First-principles data

crystal; space group; method; result
C12H8MnN2Se3Sn; P-1, #2; r2SCAN+rVV10; "electrons per atom (filled shells, N 2p) 3.3; band centre from the valence band top (filled shells, N 2p) -5.54 eV; electrons per atom (filled shells, H 1s) 0.6; band centre from the valence band top (filled shells, H 1s) -6.98 eV; electrons per atom (filled shells, Mn 3d) 5.3; band centre from the valence band top (filled shells, Mn 3d) -2.57 eV"
HfBa2Se4; P2_1/m, #11; r2SCAN+rVV10; elastic constant (C46) -5.3 GPa